First-principles data

Within r2SCAN, an O atom (bonded to 2 In, 1 Ga and 1 Zn at 1.98 to 2.29 Å) in amorphous InGaZnO4 of low density (5.53 g/cm³) (defect-free, quenched sample 1) (remark: such values missed their lab check; a learned potential made the glass) is found to have a ¹⁷O QCC (C_Q) of -2.48 MHz and a quadrupolar asymmetry parameter η$_Q$ of 0.69. Within LAK on r²SCAN geometries, an O atom (bonded to 2 In and 1 Zn; to 2 In and 2 Zn without the defect; 1.66 Å from the defect) at interstitial H (charge +1; as a hydroxyl; nearest metals Zn at 2.3 Å, Ga at 2.4 Å, Zn at 2.9 Å, Zn at 3.0 Å and In at 3.0 Å) in amorphous phase of In-Ga-Zn-O with 2:1:1 cation stoichiometry (remark: such values missed their lab check; a learned potential made the glass; the structure isn't a minimum in HSE06) is found to have a ¹⁷O QCC (C_Q) of -2.88 MHz. An O atom (bonded to 2 In and 2 Zn; 2.98 Å from the defect) at interstitial H (charge -1; as H on metal; nearest metals In at 1.8 Å, In at 2.0 Å, In at 2.8 Å, In at 3.0 Å and In at 3.4 Å) in amorphous phase of In-Ga-Zn-O with 3:1:2 cation stoichiometry was studied in LAK on r²SCAN geometries (remark: such values missed their lab check; a learned potential made the glass; usually not the lowest form at this charge; includes a lasting rearrangement of the glass), where its ¹⁷O QCC (C_Q) equals -2.41 MHz. An O atom (bonded to 2 In and 2 Zn; 2.77 Å from the defect) at interstitial H (charge +1; as a hydroxyl; nearest metals Zn at 2.5 Å, Zn at 2.6 Å, In at 2.7 Å, In at 2.8 Å and Ga at 2.9 Å) in amorphous phase of In-Ga-Zn-O with 1:1:2 cation stoichiometry was studied in LAK on r²SCAN geometries (remark: such values missed their lab check; a learned potential made the glass; includes a lasting rearrangement of the glass), where its ¹⁷O QCC (C_Q) equals -3.05 MHz. An O atom (bonded to 1 In and 2 Ga at 1.86 to 2.43 Å) in amorphous In-Ga oxide (In:Ga = 3:1) (defect-free, quenched sample 2) was studied in r2SCAN (remark: such values missed their lab check; a learned potential made the glass), where its ¹⁷O QCC (C_Q) equals 4.96 MHz and its quadrupolar asymmetry parameter η$_Q$ equals 0.70. Within LAK on r²SCAN geometries, an O atom (bonded to 4 In; 2.67 Å from the defect) at interstitial H (charge -1; as H on metal; nearest metals In at 1.8 Å, In at 1.9 Å, In at 2.8 Å, In at 2.9 Å and In at 3.5 Å) in amorphous In2O3 (remark: such values missed their lab check; a learned potential made the glass; usually not the lowest form at this charge) is found to have a ¹⁷O QCC (C_Q) of 2.30 MHz. Within HSE06 on r²SCAN geometries, an O atom (of a hydroxyl; neighbours Ga at 2.00 Å (which has 5 O), In at 2.22 Å (6 O), In at 2.26 Å (5 O); H at 0.983 Å; 0.98 Å from the defect) at interstitial H (charge -1; as a hydroxyl; nearest metals Ga at 2.3 Å, In at 2.4 Å, Zn at 2.7 Å, In at 2.7 Å and Zn at 2.8 Å) in amorphous In-Ga-Zn oxide (In:Ga:Zn = 2:1:2) (remark: such values missed their lab check; a learned potential made the glass; it may ionize in a larger cell; metals trap two of the electrons, and in HSE06 such forms are almost never as stable as charge +1) is found to have a ¹⁷O QCC (C_Q) of -4.99 MHz and a quadrupolar asymmetry parameter η$_Q$ of 0.22. Within LAK on r²SCAN geometries, an O atom (bonded to 2 In and 1 Zn; 3.58 Å from the defect) at interstitial H (charge -1; as H on metal; nearest metals In at 1.8 Å, In at 1.9 Å, Zn at 2.9 Å, In at 3.0 Å and Zn at 3.4 Å) in amorphous In-Zn oxide (In:Zn = 2:1) (remark: such values missed their lab check; a learned potential made the glass; usually not the lowest form at this charge) is found to have a ¹⁷O QCC (C_Q) of 4.80 MHz. An O atom (bonded to 2 In and 1 Zn; to 2 In and 2 Zn without the defect; 1.49 Å from the defect) at interstitial H (charge -1; as a hydroxyl; nearest metals Zn at 2.2 Å, Zn at 2.3 Å, Zn at 2.4 Å, Zn at 2.6 Å and In at 2.8 Å) in amorphous indium zinc oxide with an atomic In:Zn ratio of 1:3 was studied in r2SCAN (remark: such values missed their lab check; a learned potential made the glass; it may ionize in a larger cell; metals trap two of the electrons, and in HSE06 such forms are almost never as stable as charge +1), where its ¹⁷O QCC (C_Q) equals 4.38 MHz and its quadrupolar asymmetry parameter η$_Q$ equals 0.34. Within r²SCAN with semicore states, an O atom (bonded to 1 In and 2 Zn at 1.94 to 2.10 Å) in amorphous In-Ga-Zn oxide (In:Ga:Zn = 1:3:2) (defect-free, quenched sample 1) (remark: such values missed their lab check; a learned potential made the glass) is found to have a ¹⁷O QCC (C_Q) of 3.08 MHz. Within LAK on r²SCAN geometries, an O atom (bonded to 4 Zn; 3.06 Å from the defect) at an O vacancy holding one H (charge +1; as H on metal; the missing O was bonded to 4 Zn; nearest metals Zn at 1.7 Å, Zn at 2.1 Å, Zn at 2.8 Å, Zn at 3.2 Å and Zn at 3.6 Å) in amorphous gallium zinc oxide with an atomic Ga:Zn ratio of 1:5 (remark: such values missed their lab check; a learned potential made the glass; includes a lasting rearrangement of the glass) is found to have a ¹⁷O QCC (C_Q) of -2.90 MHz. An O atom (bonded to 1 In and 2 Zn; 3.74 Å from the defect) at an O vacancy holding two H (charge +2; as one H on metal and a hydroxyl; the missing O was bonded to 1 In and 3 Zn; nearest metals Zn at 1.9 Å, Zn at 2.0 Å, Zn at 2.4 Å, In at 2.6 Å and Ga at 3.1 Å) in amorphous In-Ga-Zn oxide (In:Ga:Zn = 1:1:4) was studied in LAK on r²SCAN geometries (remark: such values missed their lab check; a learned potential made the glass), where its ¹⁷O QCC (C_Q) equals 4.94 MHz. An O atom (bonded to 3 In at 2.09 to 2.14 Å) in amorphous phase of In-Ga-Zn-O with 3:1:1 cation stoichiometry (pristine structure from quench run 4) was studied in HSE06 on r²SCAN geometries (remark: such values missed their lab check; a learned potential made the glass), where its ¹⁷O QCC (C_Q) equals 5.93 MHz. An O atom (bonded to 3 In and 1 Zn at 2.05 to 2.28 Å) in amorphous indium zinc oxide with an atomic In:Zn ratio of 5:1 (pristine structure from quench run 1) was studied in HSE06 on r²SCAN geometries (remark: such values missed their lab check; a learned potential made the glass), where its ¹⁷O QCC (C_Q) equals -3.17 MHz. An O atom (bonded to 1 In and 2 Ga; 3.01 Å from the defect) at an O vacancy holding one H (charge -1; as H on metal; the missing O was bonded to 3 In; nearest metals In at 1.4 Å, In at 2.1 Å, In at 2.3 Å, Zn at 2.9 Å and Zn at 3.3 Å) in amorphous phase of In-Ga-Zn-O with 4:2:3 cation stoichiometry was studied in HSE06 on r²SCAN geometries (remark: such values missed their lab check; a learned potential made the glass; it may ionize in a larger cell; metals trap two of the electrons, and in HSE06 such forms are almost never as stable as charge +1), where its ¹⁷O QCC (C_Q) equals 5.67 MHz. Within r2SCAN, an O atom (bonded to 1 In and 2 Ga at 1.84 to 2.18 Å) in amorphous indium gallium oxide with an atomic In:Ga ratio of 1:1 (pristine structure from quench run 1) (remark: such values missed their lab check; a learned potential made the glass) is found to have a ¹⁷O QCC (C_Q) of 5.46 MHz and a quadrupolar asymmetry parameter η$_Q$ of 0.78. Within LAK on r²SCAN geometries, an O atom (bonded to 3 In and 1 Zn; 3.20 Å from the defect) at an O vacancy (charge +2; the missing O was bonded to 2 In and 1 Zn; nearest metals Zn at 2.2 Å, In at 2.3 Å, In at 2.7 Å, Zn at 3.2 Å and In at 3.3 Å) in amorphous phase of In-Ga-Zn-O with 5:1:3 cation stoichiometry (remark: such values missed their lab check; a learned potential made the glass) is found to have a ¹⁷O QCC (C_Q) of 2.17 MHz. Within r²SCAN with semicore states, an O atom (bonded to 2 In and 2 Zn at 1.94 to 2.28 Å) in amorphous In-Ga-Zn oxide (In:Ga:Zn = 2:1:3) (defect-free, quenched sample 1) (remark: such values missed their lab check; a learned potential made the glass) is found to have a ¹⁷O QCC (C_Q) of 1.55 MHz.